Simulation summary

We ran ωB97M-V//ωB97X-D3(BJ) on H⁺ fragment ion production via e⁻ + BHI2 → BI2 + H⁺ + 2e⁻ in the gas phase (remark: not checked against measurements) and found that its thermochemical threshold energy at 0 K is 17.83 eV.
We ran r2SCAN-D4//ωB97X-D3(BJ) on the gas-phase ion-pair dissociation e⁻ + CrI2 → CrI⁺ + I⁻ + e⁻ (remark: not checked against measurements) and found that its thermochemical threshold energy at 0 K is 7.42 eV.
When the gas-phase ion-pair formation e⁻ + Re(NMe2) → Re⁺ + NMe2⁻ + e⁻ is calculated with B2GP-PLYP-D3(BJ)//ωB97X-D3(BJ) (remark: not checked against measurements), the thermochemical threshold energy at 0 K is 9.71 eV.
When the gas-phase dissociative electron attachment e⁻ + VBr4 → VBr3 + Br⁻ is calculated with B2GP-PLYP-D3(BJ)//ωB97X-D3(BJ) (remark: not checked against measurements; an electronic state is unsure), the thermochemical threshold energy at 0 K is -0.18 eV.
When the gas-phase dissociative electron attachment e⁻ + MoCl3(OMe) → MoCl2(OMe) + Cl⁻ is calculated with ωB97M-V//ωB97X-D3(BJ) (remark: not checked against measurements), the thermochemical threshold energy at 0 K is -0.26 eV.
We ran ωB97M-V//ωB97X-D3(BJ) on the gas-phase ion-pair formation e⁻ + EtOH → CH2CH2OH⁺ (rearranged) + H⁻ + e⁻ (parent molecule: ethanol) (remark: not checked against measurements) and found that its thermochemical threshold energy at 0 K is 9.83 eV.
When the gas-phase DEA reaction WO2Cl + e⁻ → WOCl⁻ + O is calculated with r2SCAN-D4//ωB97X-D3(BJ) (remark: not checked against measurements; a ground state's spin is unsure), the thermochemical threshold energy at 0 K is 5.83 eV.
We ran B2GP-PLYP-D3(BJ)//ωB97X-D3(BJ) on the gas-phase ion-pair formation e⁻ + AlCl(NEt2) → Al(NEt2)⁺ + Cl⁻ + e⁻ (remark: not checked against measurements) and found that its thermochemical threshold energy at 0 K is 7.40 eV.
We ran r2SCAN-D4//ωB97X-D3(BJ) on the gas-phase ion-pair formation e⁻ + TMDSO → CH3SiH(O)CH3⁻ + SiHMe2⁺ + e⁻ (parent molecule: 1,1,3,3-tetramethyldisiloxane) (remark: not checked against measurements) and found that its thermochemical threshold energy at 0 K is 9.40 eV.
When the gas-phase dissociative ionization e⁻ + 1,4-C6H4(NH2)2 → C6H7N2 (SMILES [NH]c1ccc(N)cc1) + H⁺ + 2 e⁻ (parent molecule: 1,4-diaminobenzene) is calculated with PBE0-D3(BJ)//ωB97X-D3(BJ), the thermochemical threshold energy at 0 K is 17.16 eV.
We ran r2SCAN-D4//ωB97X-D3(BJ) on the gas-phase EI fragmentation InH2F + e⁻ → [InHF]⁺ + H + 2e⁻ (remark: not checked against measurements) and found that its thermochemical threshold energy at 0 K is 10.59 eV.
When the gas-phase dissociative electron attachment e⁻ + CO(OH)2 → C(OH)2 + O⁻ (parent molecule: carbonic acid) is calculated with CCSD(T)//ωB97X-D3(BJ) (remark: not checked against measurements), the thermochemical threshold energy at 0 K is 5.26 eV.
We ran CCSD(T)//ωB97X-D3(BJ) on the gas-phase ion-pair dissociation e⁻ + CHF2O → CHF2⁺ + O⁻ + e⁻ (parent molecule: difluoromethoxy radical) (remark: not checked against measurements) and found that its thermochemical threshold energy at 0 K is 11.47 eV.
When the gas-phase dissociative ionization e⁻ + NsBu2 → CH3CHNCH(CH3)CH2CH3 + C2H5⁺ + 2 e⁻ (parent molecule: di-sec-butylaminyl radical) is calculated with B2GP-PLYP-D3(BJ)//ωB97X-D3(BJ) (remark: not checked against measurements), the thermochemical threshold energy at 0 K is 8.75 eV.
We ran B2GP-PLYP-D3(BJ)//ωB97X-D3(BJ) on the gas-phase dissociative ionization e⁻ + GaBr3(SMe2) → GaBr3⁺ + Me2S + 2 e⁻ (remark: not checked against measurements) and found that its thermochemical threshold energy at 0 K is 11.54 eV.
When the gas-phase EI fragmentation TaH2F3 + e⁻ → [TaH2F2]⁺ + F + 2e⁻ is calculated with PBE0-D3(BJ)//ωB97X-D3(BJ) (remark: not checked against measurements), the thermochemical threshold energy at 0 K is 13.73 eV.
We ran CCSD(T)//ωB97X-D3(BJ) on the gas-phase dissociative electron attachment e⁻ + GaMeF → GaF + CH3⁻ (remark: not checked against measurements) and found that its thermochemical threshold energy at 0 K is 0.63 eV.
When the gas-phase dissociative ionization e⁻ + AsHMe → AsH + CH3⁺ + 2 e⁻ is calculated with B2GP-PLYP-D3(BJ)//ωB97X-D3(BJ) (remark: not checked against measurements), the thermochemical threshold energy at 0 K is 12.21 eV.
When the gas-phase dissociative ionization e⁻ + BHMeCl → BHCl + CH3⁺ + 2 e⁻ is calculated with r2SCAN-D4//ωB97X-D3(BJ) (remark: not checked against measurements), the thermochemical threshold energy at 0 K is 14.33 eV.
When gas-phase ReO3⁺ production via e⁻ + ReO3(NH2) → ReO3⁺ + NH2 + 2e⁻ is calculated with CCSD(T)//ωB97X-D3(BJ) (remark: not checked against measurements; some of this molecule's thresholds have a large triples correction), the thermochemical threshold energy at 0 K is 14.34 eV.
We ran r2SCAN-D4//ωB97X-D3(BJ) on the gas-phase ion-pair dissociation e⁻ + MoFCl4 → MoFCl3⁺ + Cl⁻ + e⁻ (remark: not checked against measurements) and found that its thermochemical threshold energy at 0 K is 7.54 eV.
When gas-phase InH2⁺ production via e⁻ + InH2(PH3) → InH2⁺ + PH3 + 2e⁻ is calculated with PBE0-D3(BJ)//ωB97X-D3(BJ) (remark: not checked against measurements), the thermochemical threshold energy at 0 K is 7.09 eV.
We ran PBE0-D3(BJ)//ωB97X-D3(BJ) on the gas-phase EI fragmentation GeClI + e⁻ → [GeCl]⁺ + I + 2e⁻ (remark: not checked against measurements) and found that its thermochemical threshold energy at 0 K is 10.25 eV.
We ran ωB97M-V//ωB97X-D3(BJ) on the gas-phase ion-pair formation e⁻ + ZrCpH3 → ZrCpH2⁺ + H⁻ + e⁻ (remark: not checked against measurements) and found that its thermochemical threshold energy at 0 K is 8.63 eV.